First-principles data

| formula | space group | theory | result |
|---|---|---|---|
| Th₄C₃ | R3̄m | r2SCAN+D4 | volume 21.8 Å³/atom |
| U₃Fe₆Ge₂ | Im3̄m | r²SCAN | shear modulus 30 GPa; Young's modulus 82 GPa |